Calculated properties

r2SCAN+rVV10//rev-vdW-DF2 predicts that splitting of CHCCHCHC* into co-products CCHCHC* and CH* on the (111) face of rhodium (remark: the same calculation in rev-vdW-DF2 missed its lab check; the slab's lower magnetic state isn't used) has a transition-state energy relative to the adsorbed reactant of 0.80 eV. rev-vdW-DF2 gives the loss of one O atom from adsorbed MoO2Cl2 to the Mo(111) surface, leaving MoOCl2* and O* (remark: this method missed its lab check; it probably has a faster way to split) a transition-state energy relative to the adsorbed reactant of 0.56 eV and a transition-state energy referenced to the vapour-phase reactant of -5.60 eV. rev-vdW-DF2 predicts that the reaction CCN* → CN* + C* on Ru/Si-terminated CsCl-type RuSi(110) (remark: this method missed its lab check) has a transition-state energy relative to the adsorbed reactant of 1.33 eV. optB88-vdW//rev-vdW-DF2 gives splitting of CH3C(CH)(O)C(CH)CH2* into co-products CH3C(O)C(CH)CH2* and CH* on the (10-11) face of ruthenium (remark: the same calculation in rev-vdW-DF2 missed its lab check) a transition-state energy relative to the adsorbed reactant of 0.59 eV.